Crystal  Symmetry  Case  Method  Theoretical E_gap [eV]
Ba2LaRuO6  R-3  uniaxial [0001] strain of +2%  evGW@r²SCAN  2.48